polar o-ZrO$_2$ with 6.25% of the cations replaced by Sr and 3.12% of the O sites left vacant as compensation, single-domain (111) epitaxial film at 0% in-plane biaxial strain, single Zr$_{30}$Sr$_2$O$_{62}$ SQS, 1 ∥ long axis, 3 ∥ polarization defined relative to the fluorite phase | r2SCAN (remark: not checked against measurements) | elastic constant C11 320 GPa | elastic constant C22 335 GPa | elastic constant C33 344 GPa | elastic constant C23 112 GPa | elastic constant C13 100 GPa | elastic constant C12 125 GPa
Ru(0001), with a quarter layer of O in hcp hollows (2×2), intact adsorbed benzaldehyde, coverage 0.99 per nm² | r2SCAN on r2SCAN+rVV10 geometries (remark: a bond of the surface opens) | work function with the adsorbate 4.46 eV
low-density amorphous InGaZnO$_4$ (5.24 g/cm³), O atom (bonded to 2 In and 2 Zn; 3.63 Å from the defect) at interstitial H (charge -1; as a hydroxyl; nearest metals Ga at 2.5 Å, In at 2.6 Å, In at 2.8 Å, In at 2.8 Å and In at 3.1 Å) | HSE06 on r2SCAN geometries (remark: such values missed their lab check; a learned potential made the glass; metals trap two of the electrons, and in HSE06 such forms are almost never as stable as charge +1) | quadrupole coupling C_Q of ¹⁷O -2.18 MHz
amorphous SiO$_2$ with 4.1 OH/nm², reaction O-[C6H15Si]* + HfCp(NMe2)3 → O-Hf(C5H5)(NMe2)2* + [C6H15Si]NMe2 (HfCp(NMe2)3 = (cyclopentadienyl)tris(dimethylamido)hafnium) at a full inhibitor layer of butyl(dimethylamino)dimethylsilane (bound by SiMe2(nBu)(NMe2) + H* → SiC6H15* + C2H7N; 2.1 per nm²), less one molecule per cell,, 1.45 nm² periodic slab, gas held at 10 Pa | transition-state theory on HSE06-D3(BJ)//r2SCAN+rVV10 (remark: not checked against measurements; from a constrained structure, not a true saddle; one patch of a glass that a learned potential made; the separated products may be too high; the slab has a lower form; with estimated vibrations) | log10 of the net rate per site in s⁻¹, ignoring competing reactions (150 °C) -15.4 | log10 of the net rate per site in s⁻¹, ignoring competing reactions (250 °C) -13.1 | log10 of the net rate per site in s⁻¹, ignoring competing reactions (350 °C) -11.6
freestanding AlN thin film with (10$\bar{1}$0) orientation and 6 cation layers derived from the wurtzite structure (P63mc), (2×1) surface cell of 31 Å², 2 NH$_3$ adsorbed per side | one-shot HSE06 on r2SCAN+rVV10 orbitals and geometries (remark: not checked against measurements; sensitive to the arrangement of H; the k-mesh can miss a band edge) | electron affinity (from the bulk band edge, mean of both faces) 0.92 eV
copper (Cu) [Fm$\bar{3}$m, cubic], open ledge with line direction [11$\bar{2}$] on the (111)-oriented surface, vicinal model: unreconstructed (465), single-height steps, terrace width = 12.6 Å | RPBE on rescaled PBEsol geometries (remark: the same calculation in r2SCAN+rVV10 missed its lab check) | step formation energy per period 457 meV | step formation energy per length 101.5 meV/Å
bare (001) face of tetragonal-phase SrTiO$_3$, terminated by a TiO$_2$ plane, etch step *TiF + HF(g) → *TiF-F + H (on 1 O) (HF splitting its H-F bond; once the site has reacted with 1 HF), simulation cell with a 1.21 nm² cross-section parallel to the surface | HSE06-D3(BJ)//r2SCAN+rVV10 (remark: not checked against measurements; a barrierless path may exist; a higher saddle may lie on the way; a lower path may exist; a surface atom is also pulled from its site) | activation barrier (from the adsorbed state) 1.10 eV | transition-state energy (relative to the separated reactants) 0.16 eV | reverse barrier 1.01 eV
amorphous InGaZnO_x (In/Ga/Zn molar ratio 2/1/1), In atom (bonded to 6 O; 3.02 Å from the defect) at interstitial H (charge -1; as H on metal; nearest metals Ga at 1.9 Å, In at 2.0 Å, Zn at 2.5 Å, In at 3.0 Å and In at 3.1 Å) | LAK on r2SCAN geometries (remark: such values missed their lab check, which had only other elements; a learned potential made the glass; usually not the lowest form at this charge) | quadrupole coupling C_Q of ¹¹⁵In -234 MHz
pristine TiN(100), TiCl4 adsorbed, cell footprint 1.16 nm² | RPBE//r2SCAN+rVV10 (remark: not checked against measurements) | molecular adsorption energy (negative if bound) -2.08 eV
zincblende indium monophosphide, Si replacing In, charge state +1 | PBEsol | on-site force constant of Si (in any direction) 11.8 eV/Å²
Be-doped monoclinic Hf$_{0.5}$Zr$_{0.5}$O$_2$ (P21/c) with Be on 3.12% of cation sites and charge-compensating vacancies on 1.56% of O sites, relaxed lattice parameters and positions (zero stress), one Zr$_{16}$Hf$_{15}$BeO$_{63}$ SQS, no configurational averaging | HSE06 on r2SCAN+rVV10 geometries (remark: not checked against measurements) | highest filled level relative to the polar Pca21 phase's (aligned at the anions) 0.02 eV | lowest empty level relative to the polar Pca21 phase's (aligned at the anions) -0.15 eV
In$_2$O$_3$ (amorphous), O atom (bonded to 4 In; 3.58 Å from the defect) at interstitial H (charge -1; as a hydroxyl; nearest metals In at 2.7 Å, In at 2.9 Å, In at 2.9 Å, In at 3.0 Å and In at 3.2 Å) | r2SCAN (remark: such values missed their lab check; a learned potential made the glass; the structure isn't a minimum in HSE06; it may ionize in a larger cell; metals trap two of the electrons, and in HSE06 such forms are almost never as stable as charge +1; includes a lasting rearrangement of the glass) | quadrupole coupling C_Q of ¹⁷O 2.90 MHz | field-gradient asymmetry η 0.75
post-reactive complex for Ga(CH3)3 + AlCl3 → Ga(CH3)2Cl + Al(CH3)Cl2 (ligand exchange, gas phase), singlet state | ωB97X-D3(BJ) | entropy at 298 K and 1 bar relative to the separated reactants -161.1 J/(mol K) | Ga-Cl distance (additional bond between the two reactants) 2.40 Å | Ga-Cl Mayer bond order (additional bond between the two reactants) 0.47 | total Hirshfeld charge on the first reactant's atoms 0.04 e
Mo substituted at the W position in non-crystalline W$_{39}$Si$_{23}$N$_{38}$, site-averaged | RPBE on r2SCAN geometries (remark: not checked against measurements; a learned potential made the glass; sites were chosen for an easy hop of the host's atom) | binding energy to a neighbouring W vacancy (positive if they attract) -0.04 eV | barrier to hop into a neighbouring W vacancy 1.14 eV | activation energy of the vacancy hop relative to W's own (barrier difference less binding) -0.11 eV
clean (100) surface of silicon with p(2×2) ordering of buckled dimers, N atom (bonded to 2 C and Si, and to Si of the surface) of intact adsorbed SiH3(NMe2), areal coverage of 0.85 per square nanometer | r2SCAN ΔSCF on r2SCAN+rVV10 geometries (remark: not checked against measurements; at best metastable, as a reacted form is lower) | core-level N 1s binding-energy shift (relative to N bonded to 2 C and Si in gaseous SiH3(NMe2)) 0.79 eV | initial-state part of the N 1s shift (relative to N bonded to 2 C and Si in gaseous SiH3(NMe2)) 3.17 eV | final-state (screening) part of the N 1s shift (relative to N bonded to 2 C and Si in gaseous SiH3(NMe2)) -2.38 eV
uncovered Ru(0001) compared with a SiOCH surrogate, methylated amorphous SiO$_2$ carrying 2.8 Si-bound CH$_3$ and 1.4 OH per nm², initial uptake of tricarbonyl(trimethylenemethane)ruthenium after the inhibitor benzenethiol (100 Pa; a full layer wherever it stays), precursor gas at 10 Pa | transition-state theory on rev-vdW-DF2//r2SCAN+rVV10 (no better than guessing on published processes) (remark: this method missed its lab check on sticking probabilities; first steps on ideal surfaces, not a film's selectivity; one patch of a glass that a learned potential made; the limits are for a further step that takes 1 s or no time; the slab may have a lower form; this approach missed its lab check on selectivity; uptake on Ru(0001) is rough; uptake on SiOCH may be too low) | lower limit of log10 of the uptake rate on Ru(0001) over that on SiOCH (250 °C) -2.5 | lower limit of log10 of the uptake rate on Ru(0001) over that on SiOCH (350 °C) -2.2 | upper limit of log10 of the uptake rate on Ru(0001) over that on SiOCH (250 °C) -0.1 | upper limit of log10 of the uptake rate on Ru(0001) over that on SiOCH (350 °C) 2.0
the gas-phase reaction SnMe3(OCH2CF3) → SnMe3 + OCH2CF3 | a collision-limit estimate on CCSD(T)//PBE0-D3(BJ) (remark: not checked against measurements) | log10 of an upper bound on the high-pressure rate constant in s⁻¹ (200 °C) -21.9 | log10 of an upper bound on the high-pressure rate constant in s⁻¹ (300 °C) -14.6 | log10 of an upper bound on the high-pressure rate constant in s⁻¹ (400 °C) -9.5
clean NiAl(110) with adsorbed TiI4, molecular adsorption, coverage 1.08 nm⁻² | rev-vdW-DF2 (remark: the same calculation in r2SCAN+rVV10 missed its lab check; at best metastable, as a reacted form is lower in r2SCAN+rVV10) | adsorption energy (negative if bound) -2.03 eV
tetragonal (P42/nmc) Hf$_{0.5}$Zr$_{0.5}$O$_2$ co-doped with Y on 3.12% and Sc on 3.12% of the cation sites, with compensating vacancies on 1.56% of the O sites, relaxed lattice parameters and positions (zero stress), one Hf$_{15}$Zr$_{15}$YScO$_{63}$ SQS, no configurational averaging | r2SCAN+rVV10 | volume per cation site 33.27 Å³
zincblende gallium monoarsenide [F$\bar{4}$3m, cubic], Au replacing Ga, q = -2, defect density 1×10²⁰ cm⁻³, without phonon-carrier scattering | HSE06 (partly with r2SCAN force constants) + T-matrix and Boltzmann transport (remark: the same calculation in r2SCAN missed its lab check on dopants that give free carriers; the defect's scattering is probably a little low; from a small supercell, whose images affect the defect strongly) | lattice thermal conductivity at 200 K 30.6 W/(m K) | lattice thermal conductivity at 400 K 18.2 W/(m K) | lattice thermal conductivity at 600 K 13.0 W/(m K)
Al$_5$Ba$_5$Pb [P$\bar{6}$m2, hexagonal], r2SCAN-relaxed structure | PBEsol + Boltzmann transport with a constant mean free path (remark: the same calculation in r2SCAN missed its lab check) | ordinary weak-field Hall coefficient at 295 K (negative if electron-like) (field along a) 14.8 ×10⁻¹⁰ m³/C | ordinary weak-field Hall coefficient at 295 K (negative if electron-like) (field along c) 5.41 ×10⁻¹⁰ m³/C | ordinary weak-field Hall coefficient at 295 K (negative if electron-like) (averaged over directions) 11.7 ×10⁻¹⁰ m³/C
a-Si$_2$N$_2$O with NH$_2$, OH and NH surface densities of 1.7, 3.4 and 3.4 nm⁻², reaction N-H* + GeCl4 → N-GeCl3* + HCl, cell footprint 1.18 nm² | r2SCAN+rVV10 (remark: this method missed its lab check on barriers; its edge-sharing tetrahedra may be unusually reactive; one patch of a glass that a learned potential made; the slab has a lower form) | transition-state energy (relative to the separated reactants) -0.03 eV
bare Mo(110), MoO2Cl2 adsorbed on a full inhibitor layer of butyl(dimethylamino)dimethylsilane (bound by SiMe2(nBu)(NMe2) → SiC8H20N* + ½ H2; 2.0 per nm²), less one molecule per cell,, 1.54 nm² cell | rev-vdW-DF2//r2SCAN+rVV10 (remark: not checked against measurements) | molecular adsorption energy (negative if bound) -4.57 eV
carbon (C) [Fd$\bar{3}$m, cubic], B diffusing interstitially, path: the lowest for long-range travel, charge -1 | PBEsol | migration barrier 3.55 eV